Simulation summary

DFT-LDA run on Y₂Ir₆Al₃B (No. 187) (remark: doubtful: it includes the strain energy of another functional's geometry) finished: formation energy = -0.68 eV atom⁻¹
SCAN run on MgZnSe₂ (No. 8), neutral oxygen in an interstitial position, 24-atom cell, from the pure elements (remark: doubtful: it includes the strain energy of another functional's geometry) finished: defect formation enthalpy ΔHf = -0.95 eV
HSE06 hybrid DFT run on Sr2SiO4 (Fddd) finished: formation energy = -3.12 eV atom⁻¹ [experiment: Sr2SiO4 (phase not stated): formation enthalpy = -2304.5 kJ/mol (298 K)]
DFT (PBEsol) run on MgCe (110) (No. 221), 16.0 Å film finished: density of states within about 0.2 eV of the Fermi energy = 4.117 states/eV per atom, degree of spin polarisation around EF = 70.30 %, maximum local spin moment = 1.041 μ_B